Calculated properties

| compound | system | functional | deformation energy of the sheet [eV] |
|---|---|---|---|
| one Ta atom on free-standing monolayer 1H-MoS2 with one S vacancy in the upper face, at 6% biaxial tension | at the transition state for passing through | r²SCAN+rVV10 | 1.30 |
| single Ga atom on freestanding monolayer 1H-MoSe₂ with one Mo and three adjacent Se atoms removed from the upper face | activated state for permeation through the membrane | r²SCAN+rVV10 | 0.17 |
| one Mg atom on free-standing monolayer 1H-MoTe2 with O in place of one Te of the upper face | at the transition state for passing through | r²SCAN+rVV10 | 2.69 |